First-principles data

Calculations on Li2SrGeS3Se (Cm) with PET-OMat-S (machine-learned potential) yield an average volume per atom of 22.3 Å³/atom.

Calculations on AgInZr (P-62m, no. 189) with DFT (PBEsol) yield an average volume per atom of 19.8 Å³/atom.

Calculations on Ge2TeSe6 (P-31m) with LAK (remark: doubtful: so small a gap may close between the k-points) yield a calculated bandgap energy of 0.05 eV.

Calculations on GeSi4 (Imm2) with DFT (PBEsol) yield a calculated min. direct gap of 0.676 eV.

With DFT (PBEsol), we obtain for ordered Sr0.25Ca0.75Po (Pm-3m, no. 221) ((110) biaxial strain, ε = +1%) a directionally averaged hole effective mass (harmonic mean) of 0.222 m_e, a median optical excitation energy of 4.119 eV, a strain energy of 1.317 meV per atom and an average of the two in-plane principal stresses (tension taken as positive) of 0.654 GPa.

Calculations on VCr5RhNi (Pmm2) with r2SCAN meta-GGA (remark: doubtful) yield a magnetization M of 0.45 μ_B/atom.

With r2SCAN meta-GGA, we obtain for AlGaLaZn2 (Imm2, no. 44) ((001) biaxial strain, ε = +0.5%) a D(E) averaged from about 0.2 eV below to about 0.2 eV above E_F of 0.282 states/eV per atom, a strain energy of 0.350 meV per atom and an average of the two in-plane principal stresses (tension taken as positive) of 0.522 GPa.

With r2SCAN meta-GGA, we obtain for TiMnIr (Imma) a magnetization M of 0.00 μ_B/atom.